Simulation summary

At the RPBE//r²SCAN+rVV10 level, the reaction Ni* + 2 Cl* + H2(g) → Ni vacancy + NiHCl(g) + HCl(g) at a top Ni atom (originally bonded to 5 Cl) on NiCl2(10-14) (1.44 nm² cell) (remark: r2SCAN+rVV10 missed its lab check on which materials etch) shows an overall energy of reaction per atom etched of 2.89 eV.
At the r²SCAN-D4//ωB97X-D3(BJ) level, the gas-phase dissociation MoCp2F2 → MoCp2F + F (remark: not checked against measurements) shows an energy required to break the bond at T = 0 K of 4.13 eV.
At the DFT-PBEsol level, the [011] step on the (100) surface of titanium nitride (Fm-3m, no. 225) (unreconstructed, one layer high, from the vicinal (7 -1 1) surface with terraces 10.4 Å wide, second lowest-energy edge termination in PBEsol at midway chemical potentials, whose least coordinated atom is Ti with 3 neighbours, with 0.5 fewer N atoms per period than the crystal and its terraces would have) shows a reduction in step energy per period due to relaxation of 249 meV, an additional missing neighbours per period along the step compared with the terraces (within 2.53 Å) of 2, a periodicity L along the step direction of 2.98 Å and a height difference between adjacent terraces of 2.11 Å.
According to RPBE, a 2-atom Ru cluster on bare WC(0001), ending in W (lowest form found, unreacted with the surface) (remark: the same calculation in r2SCAN+rVV10 missed its lab check) has a per-atom dissociation energy of the supported cluster into isolated adatoms of 0.07 eV, a detachment energy of one atom to an isolated adatom of 0.15 eV, an energy per atom relative to the bulk metal of 0.36 eV and a per-atom atomization energy of the supported cluster, to free atoms and the bare surface of 5.61 eV.
At the DD-RSH-CAM level, a La-on-Si substitution in disilicon dinitride oxide (Cmc2_1, no. 36) (remark: less sure for a partly filled d or f shell; a charge may not be stable; the host's gap may be too wide; this method missed its lab check) shows a (2-/3-) thermodynamic transition level above the valence band edge of 7.24 eV and a (2-/3-) thermodynamic transition level below the conduction band edge of 0.86 eV.
According to PBE0-D3(BJ)//ωB97X-D3(BJ), the gas-phase silylation IrCl3 + SiH4 → Ir(SiH3)Cl2 + HCl (remark: not checked against measurements; strong spin-orbit coupling is left out) has an enthalpy of reaction at 298 K of -89.9 kJ/mol.
According to rev-vdW-DF2, substitutional S at the Ti site 4.2 Å below the Al-terminated γ-TiAl(110) surface (indices of the four-atom cell) (remark: this method missed its lab check on pure metals) has an energy to replace one titanium atom with sulfur, using gaseous H2S minus H2 as the source and solid titanium as the sink of -0.02 eV.
According to DFT-r2SCAN, an In atom (bonded to 5 O; 3.45 Å from the defect) at interstitial H (charge -1; as H on metal; nearest metals Ga at 1.5 Å, Ga at 2.5 Å, Zn at 2.8 Å, Ga at 3.3 Å and Ga at 3.4 Å) in low-density a-InGaZnO4 (ρ = 5.53 g/cm³) (remark: not checked against measurements; a learned potential made the glass; usually not the lowest form at this charge; includes a lasting rearrangement of the glass; without the cell's charged background, about 0.2 eV higher per unit of positive charge; with the core hole its sign may differ) has an In 1s BE shift (initial state only) vs. mean In BE of the defect-free film of -0.04 eV and an initial-state contribution to the In 1s binding energy shift, referenced to the same atom with no defect present of 0.00 eV.
At the r²SCAN-D4/SMD//B3LYP-D4 with no outer waters level, the aqueous conversion of [Ti(OH)3(H2O)3] (octahedral, doublet) to [Ti(OH)3(H2O)2] (trigonal bipyramidal, doublet) (balanced by liquid water) (remark: not checked against measurements) shows a ΔG° at 25 °C of 0.3 kJ/mol.
According to DFT-PBEsol, perovskite CaTiO3:La,N (1 La_Ca + 1 N_O per 8 f.u.) (lowest arrangement found, stress-free, space group P1, pseudocubic axes a ≤ b ≤ c, single domain at 0 K and fixed strain) (remark: the same calculation in r2SCAN+rVV10 missed its lab check; functionals disagree on how polar it is; the cell is polar, so this may be a frozen ferroelectric's response; r2SCAN+rVV10 overestimates undoped CaTiO3's permittivity) has a lowest principal static dielectric constant of 167, an intermediate principal static dielectric constant of 199 and a static dielectric constant κ along the highest-permittivity principal axis of 246.
At the DD-RSH-CAM level, interstitial As in h-BN (P63/mmc) (remark: a lower state may be missing; this method missed its lab check) shows a (0/-) thermodynamic transition level above the valence band edge of 3.93 eV, a (0/-) thermodynamic transition level below the conduction band edge of 2.80 eV, a (-/2-) thermodynamic transition level above the valence band edge of 5.82 eV and a (-/2-) thermodynamic transition level below the conduction band edge of 0.91 eV.
At the transition-state theory on ωB97M-V//r²SCAN+rVV10 level, 1-hexene adsorbed on a-HfO2 (6.7 OH/nm²) (1.19 nm² cell, gas at 10 Pa) (remark: not checked against measurements; one patch of a glass that a learned potential made) shows a log10 of the equilibrium fractional coverage by the intact molecule at 250 °C, ignoring reactions of -4.5.
At the PBE0-D3(BJ)//ωB97X-D3(BJ) level, gaseous MoSF2 (name: difluorosulfidomolybdenum) (remark: not checked against measurements) shows a VIE of 9.45 eV, an AIE of 9.01 eV, an electron affinity at the fixed neutral geometry of 1.69 eV, an adiabatic electron affinity of 2.16 eV and a vertical detachment energy (VDE) of the anion of 2.39 eV.
At the DFT-HSE06 level, the Ge–N complex (Ge_{Si}–N_{O}) in alpha-quartz silica (P3_221, no. 154) (charge 0, spin 1/2, about C1 symmetry, nucleus: Ge with 3 O at 1.73 Å and 1 N at 1.80 Å, part of the defect, 1.8 Å from the atom with the most spin) (remark: the isotropic part lacks core polarization) shows a principal HFCC A(⁷³Ge), smallest in magnitude of 21.3 MHz, an intermediate-magnitude principal value of the ⁷³Ge hyperfine tensor of 22.8 MHz and a largest-magnitude principal value of the ⁷³Ge hyperfine tensor of 23.7 MHz.
At the DFT-r2SCAN level, interstitial H near the interface of pseudomorphic Si0.5Ge0.5 on Si(001) (7.4 Å into the Si0.5Ge0.5 from interface 1, bonded to 1 Ge + 1 Si at charge +1, bonded to 1 Si at charge -1, Fermi level at the VBM of Si0.5Ge0.5, against H2 molecules) (remark: one site in one model; not checked against measurements) shows a defect formation energy in charge state +1 of 1.51 eV, a defect formation energy in charge state 0 of 1.76 eV and a defect formation energy in charge state -1 of 1.57 eV.
According to HSE06 ΔSCF on r²SCAN geometries, an oxygen–tin divacancy (V_{O}–V_{Sn}) in α-tin monoxide (charge 0, atom: Sn with 4 O at 2.13 to 2.47 Å, 4.3 Å from the defect) (remark: such values missed their lab check, which had only other elements) has a Sn 3d binding energy shift with respect to the pristine bulk of 0.13 eV.